Computed values

Q: What does r²SCAN+rVV10 give for BaP2Si (C2/c, monoclinic)?
A: The rms displacement along one axis at 0 K (Ba) is 0.043 Å, the rms displacement along one axis at 0 K (Si) is 0.048 Å and the rms displacement along one axis at 0 K (P) is 0.053 Å.

Q: What does r²SCAN+U+rVV10 give for Br3CsTi (C2/m, monoclinic)?
A: The rms displacement along one axis at 0 K (Cs) is 0.054 Å, the rms displacement along one axis at 0 K (Ti) is 0.051 Å and the rms displacement along one axis at 0 K (Br) is 0.052 Å.

Task: estimate the r2SCAN meta-GGA result for AlSb3Zr5 (P6_3/mcm, hexagonal).
Answer: rms displacement along one axis at 0 K (Zr) 0.036 Å, rms displacement along one axis at 0 K (Al) 0.048 Å and rms displacement along one axis at 0 K (Sb) 0.034 Å

Q: What does r²SCAN+U give for Ba2LaO6W (C2/m, monoclinic)?
A: The rms displacement along one axis at 0 K (Ba) is 0.040 Å, the rms displacement along one axis at 0 K (La) is 0.032 Å, the rms displacement along one axis at 0 K (W) is 0.027 Å and the rms displacement along one axis at 0 K (O) is 0.066 Å.

Q: What does r2SCAN meta-GGA give for Co2Ge3Y3 (Cmcm, orthorhombic)?
A: The rms displacement along one axis at 0 K (Y) is 0.038 Å, the rms displacement along one axis at 0 K (Co) is 0.044 Å and the rms displacement along one axis at 0 K (Ge) is 0.040 Å.

Task: estimate the r2SCAN meta-GGA result for AlMgNbOs (F-43m, cubic).
Answer: rms displacement along one axis at 0 K (Mg) 0.052 Å, rms displacement along one axis at 0 K (Nb) 0.032 Å, rms displacement along one axis at 0 K (Os) 0.027 Å and rms displacement along one axis at 0 K (Al) 0.048 Å

Q: What does r2SCAN meta-GGA give for AuCsF6 (R-3, rhombohedral)?
A: The rms displacement along one axis at 0 K (Cs) is 0.052 Å, the rms displacement along one axis at 0 K (Au) is 0.041 Å and the rms displacement along one axis at 0 K (F) is 0.078 Å.

Q: What does r2SCAN meta-GGA give for AsHgO3 (P-31m, trigonal)?
A: The rms displacement along one axis at 0 K (Hg) is 0.043 Å, the rms displacement along one axis at 0 K (As) is 0.033 Å and the rms displacement along one axis at 0 K (O) is 0.053 Å.